First-principles data

When In$_2$Ag$_3$SbSe$_6$ (P$\bar{3}$m1, no. 164) is calculated with DFT-r2SCAN, the Bader volume averaged over Ag sites is 19.4 Å³, the Bader volume averaged over In sites is 17.3 Å³, the Bader volume averaged over Sb sites is 21.9 Å³ and the Bader volume averaged over Se sites is 26.7 Å³.
When AgGaAl5 (P4/mmm) is calculated with DFT-r2SCAN, the wavelength of the dip in reflectivity is 720 nm and the reflectance at the dip is 78 %.